Calculated properties

## orthorhombic Ag1 K2 P1(110) slab in Cmcm
r2SCAN results
surface energy: 0.39 J/m²

## rhombohedral Al1 Ga1 Sb2 in R3m
G0W0@r2SCAN (with r2SCAN's spin-orbit coupling added) results
calculated least direct gap by G0W0 with spin-orbit coupling: 0.93 eV
calculated excess of the least direct gap over the band gap by G0W0 with spin-orbit coupling: 0.00 eV